Calculated properties

a Si dangling bond (backed by three O) with added OH near the interface of SiO2 on Si(001) (3.1 angstroms inside the SiO2 (amorphous) from interface 1) was studied in HISS (remark: one site in one model; shallow levels aren't counted; a lower structure may be missing), where its Fermi-level-independent charge state within the band gap of Si equals 0.00 e.
Within scalar-relativistic r2SCAN, a free pair of neutral aluminum and phosphorus atoms (spin treatment: unrestricted, state: lowest found) is found to have an expectation value of S² at a separation of 1.5 Å of 0.00, an expectation value of S² at a separation of 1.6 Å of 0.00, an expectation value of S² at a separation of 1.8 Å of 0.00 and an expectation value of S² at a separation of 2 Å of 2.01.
A Zn atom (bonded to 5 O at 1.89 to 2.33 Å) in amorphous InGaZnO4 generated with a cooling rate of 3 K/ps (melt-quench model no. 1, without defects) was studied in r²SCAN (remark: such values missed their lab check; a learned potential made the glass; the sign means little, as η is near 1), where its ⁶⁷Zn NQCC (C_Q) equals -27.6 MHz and its electric field gradient asymmetry parameter equals 0.94.
Within r²SCAN, an O atom (bonded to 1 In and 3 Zn; 2.93 Å from the defect) at an O vacancy holding two H (charge +2; as one H on metal and a hydroxyl; the missing O was bonded to 3 In and 1 Zn; nearest metals Zn at 2.1 Å, In at 2.1 Å, In at 2.2 Å, In at 2.7 Å and Zn at 2.8 Å) in In-Zn-O in the amorphous phase (In:Zn at. ratio 1:3) (remark: such values missed their lab check; a learned potential made the glass) is found to have an oxygen-17 quadrupolar coupling C_Q of 3.19 MHz and an electric field gradient asymmetry parameter of 0.58.
Hf on In's site in InAl7N8 (Cm) (an ordered alloy) was studied in r²SCAN, where its closest hafnium–nitrogen distance, charge state +1 equals 2.01 Å and its displacement of Hf from the lattice site in charge state +1 equals 0.05 Å.
Within r2SCAN+rVV10//rev-vdW-DF2, the fragmentation of surface-bound SiF into adsorbed F and Si atoms on the Si-terminated (011) facet of PtSi (Miller indices for b < a < c) (remark: not checked against measurements) is found to have a ΔE_rxn (species adsorbed separately) of -0.50 eV.
Within DD-PBE0 on HSE06 geometries, As incorporated on the Si sublattice next to a Si vacancy defect in 4H-carborundum (4H polytype, charge -1, spin 1, on the quasi-cubic site of Si and the quasi-cubic site of Si, about C1 symmetry, nucleus: As with 4 C at 1.82 to 1.95 Å, part of the defect, 4.88 Å from the atom with the most spin) is found to have an arsenic-75 quadrupolar coupling constant C_Q of -80.8 MHz and a Voronoi spin population of the atom of 0.002 electrons.
Within transition-state theory on optB88-vdW//r2SCAN+rVV10, H2O adsorbed on a full inhibitor layer of methanethiol (bound by MeSH → CH3S* + ½ H2; 6.1 per nm²) on bare Cu(111) surface (in-plane cell area 1.48 nm², pressure of the gas 10 Pa) (remark: r2SCAN+rVV10 missed its lab check on layers' densities and losses) is found to have a log₁₀ of the equilibrium fractional surface coverage of the undissociated molecule at 250 °C, reactions excluded of -7.6.
An ordered monolayer of the thiol C6H6S (R-SH → RS* + H*, R = phenyl, H* on a surface anion) on bare (0001)-oriented α-Al2O3 substrate (coverage 3.41 molecules nm⁻², 2 per surface cell) was studied in BEEF-vdW on rev-vdW-DF2 geometries (remark: this kind of calculation missed its lab check; such changes were mostly too negative), where its work function change upon coating (vacuum level shift, no band bending) equals 0.07 eV.
single Pt atom on unsupported 1H-phase MoSe2 monolayer with a pore left by removing one Mo and its full shell of six Se (adatom at its adsorption site, supercell with 74 sheet atoms) was studied in r2SCAN+rVV10, where its highest occupied eigenvalue aligned to the electrostatic vacuum potential on the atom's side equals -5.40 eV and its lowest unoccupied molecular orbital (LUMO) energy with respect to the vacuum on the atom's side of the sheet equals -5.02 eV.
Within r2SCAN+rVV10, atomic nitrogen adsorbed on the Ge(100)-(2×1) surface with one OH and one H per dimer, all OH groups on the same side of the dimer row (adsorbate loading of 0.78 per nm²) (remark: the gap nearly closes, so it's sensitive to the cell and method; at best metastable, as a reacted form is lower in r2SCAN+rVV10; a bond of the surface opens) is found to have a Q_Bader(adsorbate), net of -1.26 e, a vacuum level shift upon adsorption of 0.20 eV and an unsigned net spin moment of the adsorbate by Hirshfeld population analysis of 0.49 μ_B.
the gas-phase dissociation La(SH) → La + SH was studied in PBE0-D3(BJ)//ωB97X-D3(BJ) (remark: not checked against measurements; an atom's spin-orbit lowering may be too small), where its dissociation energy at 0 K equals 3.81 eV.
C incorporated on the P sublattice in ZB indium monophosphide (q = -1, n_def = 1 × 10²⁰ cm⁻³, no scattering by free carriers) was studied in HSE06 (partly with r2SCAN force constants) + T-matrix and Boltzmann transport (remark: the same calculation in r2SCAN missed its lab check on dopants that give free carriers; the defect's scattering is probably a little low), where its average defect scattering rate of 0.5 THz phonons from the force-constant difference alone equals 0.0035 ns⁻¹, its average defect scattering rate of 1 THz phonons from the force-constant difference alone equals 0.14 ns⁻¹, its average defect scattering rate of 1.5 THz phonons from the force-constant difference alone equals 2.9 ns⁻¹, its average defect scattering rate of 2 THz phonons from the force-constant difference alone equals 21 ns⁻¹ and its average defect scattering rate of 3 THz phonons from the force-constant difference alone equals 79 ns⁻¹.
CH3NH2 adsorbed on Ni/Si-terminated NiSi(111) was studied in rev-vdW-DF2, where its closest N(ads)–Si(surf) contact equals 1.96 Å, its length of the C–H bond in the adsorbed state equals 1.10 Å, its length of the C–N bond in the adsorbed state equals 1.49 Å and its length of the N–H bond in the adsorbed state equals 1.03 Å.
the gas-phase reaction SiMe(NMe2)3 → Si(NMe2)3 + Me was studied in a collision-limit estimate on r2SCAN-D4//PBE0-D3(BJ) (remark: not checked against measurements), where its upper limit of log10 k∞ (k∞ in s⁻¹) at 200 °C equals -19.5, its upper limit of log10 k∞ (k∞ in s⁻¹) at 300 °C equals -12.8 and its upper limit of log10 k∞ (k∞ in s⁻¹) at 400 °C equals -8.0.
Within LAK on r2SCAN geometries, an O atom (bonded to 4 Zn; 3.29 Å from the defect) at interstitial H (charge +1; as a hydroxyl; nearest metals Zn at 2.5 Å, Zn at 2.5 Å, Zn at 2.6 Å, Zn at 2.7 Å and Ga at 3.2 Å) in amorphous In-Ga-Zn oxide (In:Ga:Zn = 1:1:4) (remark: such values missed their lab check; a learned potential made the glass) is found to have an oxygen-17 quadrupolar coupling C_Q of -1.38 MHz.
Within r2SCAN molecular dynamics, one impact of a neutral 5 eV H atom on rearranged form of amorphous SiO2 with F (perpendicular impact on a slab at 0 K, lateral offsets of 0.56 Å from F lying 1.4 Å below the uppermost host atom and 0.92 Å from Si lying 2.3 Å below it, depth negative above that atom) (remark: one trajectory, not a mean; a learned potential made the glass) is found to have an E_k(slab) after 86.6 fs of 0.55 eV.
Within transition-state theory on optB88-vdW//r2SCAN+rVV10, the reaction N-H* + HfCp2Me2 → N-Hf(C5H5)2Me* + CH4 (HfCp2Me2 = bis(cyclopentadienyl)dimethylhafnium) at a full inhibitor layer of butanal (bound by butanal → C4H8O*; 0.9 per nm²) on amorphous Si3N4 with 4.3×10¹⁴ cm⁻² NH2 and 4.3×10¹⁴ cm⁻² NH (in-plane cell area 1.16 nm², pressure of the gas 10 Pa) (remark: not checked against measurements; its edge-sharing tetrahedra may be unusually reactive; one patch of a glass that a learned potential made; the slab has a lower form; with estimated vibrations) is found to have an Arrhenius activation energy at 250 °C, relative to the adsorbed state of 0.86 eV, a common logarithm of the forward reaction rate coefficient (per second, from the adsorbed state) at 250 °C of 2.6, a log10 k_r (reverse reaction, k_r in s⁻¹) at 250 °C of -7.3, a base-10 logarithm of the product desorption rate constant in s⁻¹ at 250 °C of 12.7 and a log10 of the reaction probability at 250 °C of -5.7.
the gas-phase dissociation Nb(NtBu)Cl⁺ → Nb(NtBu)⁺ + Cl was studied in ωB97M-V//ωB97X-D3(BJ) (remark: not checked against measurements), where its energy of dissociation at 0 K equals 4.24 eV.
Within GGA-PBEsol, calcium-doped Hf0.5Zr0.5O2 in the polar Pca2_1 phase, Ca on 3.12% of cation sites with compensating V_O on 1.56% of O sites (at zero stress, single quasirandom Zr16Hf15CaO63 supercell without domain walls, tensor axes: 1 long axis, 3 along P (P = 0 in fluorite)) (remark: not checked against measurements) is found to have a stiffness coefficient C11 of 363 GPa, a stiffness coefficient C22 of 373 GPa, a stiffness coefficient C33 of 370 GPa, a stiffness coefficient C23 of 127 GPa, a stiffness coefficient C13 of 117 GPa and a stiffness coefficient C12 of 147 GPa.
a shorted capacitor of polar (Pca21) Hf0.5Zr0.5O2 (111) between Ru(0001) electrodes (6 cation planes thick, ordered alloy, hcp Ru strained to fit the film, abrupt single-domain model, polarization counted from cubic fluorite, with 1/2 O removed and 1/2 N added for each outermost cation at its top interface, polarized away from the top interface) was studied in r2SCAN+rVV10 (remark: not checked against measurements), where its Φ_n(top interface) − Φ_n(stoichiometric top interface) equals -0.15 eV.
Within transition-state theory on ωB97M(2)//PBE0-D3(BJ), the gas-phase reaction SiHMe(OEt)2 → SiH2Me(OEt) + MeCHO (remark: not checked against measurements) is found to have a log10 k_uni (s⁻¹) in the high-pressure limit at 200 °C of -18.4, a log10 k_uni (s⁻¹) in the high-pressure limit at 300 °C of -12.9 and a log10 k_uni (s⁻¹) in the high-pressure limit at 400 °C of -9.0.
NH3(ads) → NH2(ads) + H(ads) on Ru(0001) at a CH precoverage of 9.8 nm⁻² (slab cell with a surface area of 1.02 nm²) was studied in RPBE//rev-vdW-DF2 (remark: the barrier may be too high, as the path starts above the reactants' lowest state; any barrier to entering the layer is left out), where its apparent activation barrier, referenced to the gas-phase reactant equals 0.96 eV.
gaseous Pd(acac) (name: (acetylacetonato)palladium) was studied in binary-encounter-Bethe (BEB) theory on Hartree-Fock orbitals with an ωB97M-V threshold (remark: not checked against measurements; its ionization threshold is unsure; Hartree-Fock's electronic state may differ from DFT's), where its total electron ionization (EI) cross-section maximum equals 19.6 Å² and its electron energy at which the ionization cross section peaks equals 84 eV.